Q: What does r2SCAN+rVV10 give for the band of the antisymmetric C-H stretch of CH2 bonded to two C (mixed with the C-H stretch of CH bonded to two C and Ir; 3 modes per cell) at the reacting site after the step O-H* + Ir(EtCp)(cod) → O-Ir(cod)* + EtCpH (cod = 1,5-cyclooctadiene) on OH-terminated α-cristobalite SiO2(101) with 4.9 single Si-OH groups per nm² (1.6 nm² cell) (remark: the product may have lower forms)?
A: The average length of the bonds undergoing the stretching vibration is 1.094 Å, the Cartesian interatomic force constant along the bond is 29.5 eV/Å² and the portion of the band attributable to the stated motion is 76 %.